Computed values

According to DFT-r2SCAN, the Mg-Ti-Pt compound MgTi2Pt2 (P4/mbm) has an EFG Vzz (Mg) of 1.36 ×10²¹ V/m², a Mg-site field-gradient asymmetry parameter of 0.00, a Mg quadrupolar coupling constant CQ (absolute value) of 6.53 MHz, a maximum magnesium nuclear quadrupole resonance (NQR) frequency of 1.96 MHz, an EFG Vzz (Ti) of -3.41 ×10²¹ V/m² and a Ti-site field-gradient asymmetry parameter of 0.97.

At the DFT-r2SCAN level, the Zr-Mn-Pt compound ZrMnPt6 (P4/mmm) shows an EFG Vzz (Zr) of -0.67 ×10²¹ V/m², a Zr-site field-gradient asymmetry parameter of 0.00, a Zr quadrupolar coupling constant CQ (absolute value) of 2.86 MHz, a maximum zirconium nuclear quadrupole resonance (NQR) frequency of 0.859 MHz, an EFG Vzz (Mn) of 0.47 ×10²¹ V/m² and a Mn-site field-gradient asymmetry parameter of 0.00.

According to DFT-r2SCAN, the Fe-Rh-Ir compound FeRh5Ir2 (I4/mmm) has an EFG Vzz (Fe) of -0.48 ×10²¹ V/m² and a Fe-site field-gradient asymmetry parameter of 0.32.

At the DFT-r2SCAN level, the yttrium iridium germanide Y2Ir3Ge4 (Cmce) shows an EFG Vzz (Y) of -4.96 ×10²¹ V/m² and an Y-site field-gradient asymmetry parameter of 0.63.